First-principles data

1. Mg$_3$BeC$_2$ (Pn$\bar{3}$m, #224): PBEsol highest zone-centre vibration of the computed cell 578.0 cm⁻¹
2. Pd$_2$AlS$_3$ (Cm, #8): r2SCAN density of states within about 0.4 eV of the Fermi level 0.292 states/eV per atom
3. LiSc$_2$NbN$_4$ (Fmm2, #42), Sc-site Bi, 1 out of 8: r2SCAN lattice constant a 6.304 Å, lattice constant b 9.155 Å, lattice constant c 6.303 Å, mean distance from the doped site to its 6 nearest neighbours 2.385 Å, change in volume per atom 4.034 %
4. TaNbCN (P3m1, #156): SCAN+rVV10 density of states within about 0.4 eV of the Fermi level 0.364 states/eV per atom
5. IrCo$_2$Pt(11$\bar{2}$0) surface (R$\bar{3}$m, #166), 4.0-Å-thick slab: SOGGA work function 4.8 eV
6. InGa$_4$P$_2$N$_2$Sb (Imm2, #44): r2SCAN (remark: doubtful: the cell and its end members may not have kept one structure) energy of mixing from InGa4P4Sb and InGa4N4Sb in the Imm2 structure 127.2 meV/atom
7. Ti$_4$InGeC$_2$ (P$\bar{6}$m2, #187): HSE06 density of states within about 0.4 eV of the Fermi level 0.300 states/eV per atom
8. CaMg5Se6 (C2/m): LDA computed band gap 2.1 eV
9. W8Cr (I4/mmm): PET-OMat-S (machine-learned potential) lowest optical phonon at the zone centre (negative if imaginary) 116.4 cm⁻¹
10. NiSe (R$\bar{3}$m, #166): HSE06+D3(BJ) density of states within about 0.2 eV of the Fermi level 0.549 states/eV per atom, mean Fermi velocity 5.601 10⁵ m/s
11. Cd$_2$Hg$_2$STe$_3$(010) surface (Cm, #8), 11.2-Å-thick slab: PET-OMAD-S (machine-learned potential) surface energy 0.2 J/m²
12. GeSiCSn (Pmc2$_1$, #26), Sn-site Bi, 1 out of 8: PBEsol substitution energy 1.1 eV
13. Zr2PtGa3 (P63/mmc), neutral B interstitial, 36-atom cell: N12 density of states within about 0.4 eV of the Fermi level 0.658 states/eV per atom
14. Sr$_2$RhPtN (P4/mmm, #123), N-site As, 1 out of 6: HISS density of states within about 0.4 eV of the Fermi level 0.206 states/eV per atom
15. Ni$_2$CuAl$_4$ (Cm, #8): HSE06 volume 13 Å³ per atom
16. Ag6SiSO8 (I41/amd), Zr substituting for Ag (5-fold site), 1 in 12: N12 (remark: doubtful: it includes the strain energy of another functional's geometry) substitution energy -4.4 eV